Computed values

According to r2SCAN with HSE06 band edges, Co on Ta's site in Ta3N5 (space group Cmcm) (site 4c at 0 0.2 0.25) (remark: further charges may be stable) has a number of unpaired electrons in the +3 charge state of 1, a number of unpaired electrons in the +2 charge state of 0.00, a number of unpaired electrons in the -2 charge state of 2 and a number of unpaired electrons in the -3 charge state of 3.
At the r2SCAN meta-GGA level, the (10$\bar{1}$1) surface of BaMo$_{2}$(PO$_{4}$)$_{3}$ (space group R$\bar{3}$c) (O-terminated, with Mo beneath) shows an electron work function of 5.22 eV.
According to r2SCAN with HSE06 band edges, the point defect Cl$_\text{O}$ in scheelite-type potassium tetraoxotechnetate(VII) (space group I4$_{1}$/a) has a PL FWHM (300 K, hole capture, initial charge 0) of 0.62 eV.
According to r2SCAN with HSE06 band edges, the point defect Li$_\text{Be}$ in Cd$_{2}$BeO$_{3}$ (space group Cmc2$_{1}$) (under the most favorable growth conditions for the defect) has a formation energy with the Fermi level at midgap of 1.43 eV.
At the HSE06 hybrid DFT level, the (111) surface of ordered Ge$_{0.125}$Si$_{0.875}$ (space group P$\bar{4}$3m) (terminated by 4 Si, with GeSi$_{3}$ beneath, from the bulk band edges) shows an electron affinity χ of 4.25 eV.
According to r2SCAN meta-GGA, a vacancy of O next to a vacancy of O in InGaZnO4 (space group P2/m) (an ordered alloy) has a complex binding energy for V$_\text{O}^{0}$ + V$_\text{O}^{2+}$ → (V$_\text{O}$-V$_\text{O}$)$^{2+}$ (positive if bound) of 0.79 eV and a complex binding energy for V$_\text{O}^{0}$ + V$_\text{O}^{0}$ → (V$_\text{O}$-V$_\text{O}$)$^{0}$ (positive if bound) of 0.14 eV.
According to r2SCAN+U+rVV10, CrBr$_{3}$ (chromic bromide) (space group R$\bar{3}$) has a M$_{tot}$ (monolayer) of 3 μB per formula unit, a vertical distance between the top and bottom atoms of a layer of 2.88 Å, a relaxation strain of the exfoliated layer of 0.0 %, a basal spacing of the crystal of 6.11 Å and a shortest distance between atoms in adjacent layers of 3.84 Å.
According to r2SCAN with HSE06 band edges, interstitial Ti in Hf3TiO8 (space group P-1) (in the growth that favours it most) (remark: further charges may be stable) has a defect formation energy at the valence band maximum (q = +4) of -9.44 eV, a defect formation energy at the valence band maximum (q = +3) of -7.41 eV and a defect formation energy at the valence band maximum (q = +2) of -4.42 eV.
At the r2SCAN meta-GGA level, a configurationally random alloy of CuAl$_{0.5}$Ga$_{0.5}$S$_{2}$ (space group I$\bar{4}$2d) shows a ΔH$_{f}$ of -0.84 eV atom⁻¹.
According to r2SCAN meta-GGA, the (100) surface of Ba$_{5}$B$_{4}$O$_{10}$F$_{2}$ (space group C2/c) (terminated by half a plane of Ba, with O beneath) has a shift of the outer Ba atoms toward the vacuum, relative to the slab midplane of -0.19 Å.
At the PBE0 level, the N$_\text{O}$-F$_\text{O}$ associate in hafnon (hafnium(IV) silicate) (remark: F_O–N_O(+5) may not be converged; the host may rearrange around F_O–N_O(+5)) shows a complex binding energy for F$_\text{O}^{+}$ + N$_\text{O}^{4+}$ → (F$_\text{O}$-N$_\text{O}$)$^{5+}$ (positive if bound) of -1.44 eV.
At the DD-RSH-CAM level, In on C's site in C (space group Fd-3m) shows a charge-state transition level (+/0) referenced to the VBM of 0.99 eV, a donor ionization energy (+/0) of 4.59 eV, an acceptor ionization energy (0/-) of 1.83 eV and a charge-state transition level (0/-) under the CBM of 3.75 eV.
At the r2SCAN+rVV10 level, the (210) surface of BaIn$_{2}$As$_{2}$ (space group P2/m) (In-terminated, with 2 In beneath) shows a shift of the outer In atoms toward the vacuum, relative to the slab midplane of -0.65 Å.
According to r2SCAN meta-GGA, the (110) surface of defect chalcopyrite zinc gallium sulfide (space group I$\bar{4}$) (terminated by half a plane of GaS$_{2}$, with ZnGaS$_{2}$ beneath) has an energy of filled surface states above the top of the valence band of 0.89 eV, an offset of the empty surface band minimum below the bulk CBM of 0.12 eV and a mean in-plane tensile surface stress of 0.4 N/m.
According to r2SCAN meta-GGA, CaPdF$_{4}$ (space group I4/mcm) has an energy above the ground-state hull of 8 meV/atom, a crystal binding energy relative to isolated atoms of 4.44 eV atom⁻¹ and a ρ of 4.59 g cm⁻³. In experiments on it, the density is 4.58 g/cm³ (KBrF4 type, X-ray).
At the r2SCAN meta-GGA level, the (0001) surface of HfAuGa (space group P$\bar{6}$m2) (Au-terminated, with Ga beneath and, on the other side, Hf-terminated, with Au beneath) shows an average surface formation energy of 1.69 J m-2 and an average isotropic surface stress (positive = tensile) of -1.7 N/m.
At the r2SCAN+rVV10 with HSE06 band edges level, Sn2TeSe6 (space group C2/m) shows a p-type doping limit above the VBM of 0.06 eV and an n-type pinning energy below the conduction band minimum of -0.50 eV.
At the r2SCAN meta-GGA level, the (1$\bar{1}$0) surface of Gd$_{3}$CuO$_{6}$ (space group P$\bar{1}$) (O-terminated, with O and O beneath) shows an energy of filled surface states above the top of the valence band of 0.13 eV and a mean in-plane tensile surface stress of 1.4 N/m.
At the r2SCAN with HSE06 band edges level, interstitial O in Ba2WO3F4 (space group Cc) shows a number of unpaired electrons in the +2 charge state of 2, a number of unpaired electrons in the +1 charge state of 1, a number of unpaired electrons in the 0 charge state of 0.00 and a number of unpaired electrons in the -2 charge state of 0.00.
According to r2SCAN+U, the (110) surface of α-MnMoO4-type chromium(III) vanadate (space group C2/m) (O-terminated, with O and Cr beneath, from the bulk band edges) has an ionization energy of 6.55 eV.
According to r2SCAN with HSE06 band edges, the point defect V$_\text{O}$ in Ba$_{3}$Ti$_{2}$O$_{7}$ (space group Fmm2) (4a position (0, 0, 0.51), optimal growth conditions for forming this defect) (remark: further charges may be stable) has a defect formation energy at the valence band maximum (q = +2) of -6.66 eV.
At the DD-RSH-CAM level, Si on N's site in gamma-Si3N4 (space group Fd-3m) shows a charge-state transition level (0/-) under the CBM of 1.52 eV.
According to r2SCAN+rVV10 with HSE06 band edges, S vacancy in Ga2TeS4 (space group I4/m) (in the growth that favours it most) has a defect formation energy at the valence band maximum (q = +2) of 1.28 eV, a defect formation energy at the valence band maximum (q = +1) of 2.42 eV, a defect formation energy at the valence band maximum (q = 0) of 2.09 eV, a defect formation energy at the valence band maximum (q = -1) of 2.95 eV, a defect formation energy at the valence band maximum (q = -2) of 5.93 eV and a defect formation energy at the valence band maximum (q = -3) of 8.58 eV.
At the HSE06 hybrid DFT level, the In$_\text{Si}$-Au$_\text{Si}$ associate in diamond cubic elemental silicon (space group Fd$\bar{3}$m) (remark: at or just beyond a band edge in HSE06) shows a charge-state transition level (2+/+) referenced to the VBM of -0.09 eV and a charge-state transition level (2+/+) under the CBM of 1.23 eV.
At the HSE06 hybrid DFT level, the point defect Mg$_\text{W}$ in 2H-tungsten(IV) sulfide (remark: further charges may be stable) shows a ZPL for capture of a valence-band hole (initial charge state -2) of 1.01 eV, a lattice relaxation energy for hole capture by the -2 charge state of 0.04 eV, an emission maximum assuming radiative hole capture by a center of charge -2 of 0.97 eV and a PL FWHM (300 K, hole capture, initial charge -2) of 0.11 eV.
According to r2SCAN+rVV10, the (211) surface of B2 barium monosulfide (terminated by half a plane of BaS, with BaS beneath) has a mean in-plane tensile surface stress of 2.1 N/m.
According to HSE06 hybrid DFT, the (010) surface of Ca$_{2}$HfO$_{4}$ (space group Pbam) (O-terminated, with Ca beneath, from the bulk band edges) has an ionization energy of 5.70 eV.
According to HSE06 hybrid DFT, the (001) surface of CuMg$_{2}$V$_{2}$O$_{8}$ (space group P2$_{1}$/c) (terminated by O (out of VO), with O, V (out of VO) and Mg beneath, from the bulk band edges) has an ionization energy of 9.19 eV.
At the HSE06 hybrid DFT level, the (01$\bar{1}$1) surface of CaCu$_{2}$F$_{9}$ (space group P321) (terminated by half a plane of F, with F and 3 F beneath, from the bulk band edges) (remark: The work function lies outside the usual range, so it may be wrong; The electron affinity lies outside the usual range, so it may be wrong) shows an ionization energy of 9.35 eV.
At the r2SCAN+rVV10 with HSE06 band edges level, Hg vacancy in MgHgSn2P4 (space group I-4) (remark: further charges may be stable) shows a ZPL position for electron capture by a center of charge +1 of 0.74 eV, a Franck–Condon shift for electron capture at charge +1 of 0.31 eV, a mean phonon energy E$_{ph}$ for capture of an electron by the +1 charge state of 21 meV, a Huang–Rhys factor (lower bound) for electron capture in the +1 charge state of 15.1, a classical barrier height E$_{b}$ for radiationless electron capture at defect charge +1 of 0.14 eV and an emission peak energy for radiative electron capture in charge state +1 of 0.42 eV.
According to r2SCAN meta-GGA, the neutral point defect V$_\text{O}$ in beta-dizinc pyrophosphate (space group C2/m) (O-rich chemical potential, lattice site 2c, frac. coords. [0, 0, 0.5]) has an energy of formation with atoms fixed at their unrelaxed positions of 5.46 eV and a total magnetic moment change ΔM of 0.0 μ_B.
According to r2SCAN+rVV10, a random alloy of Mo0.5Ta0.5Se2 (space group P63/mmc) has a V/N of 21.5 Å³/atom.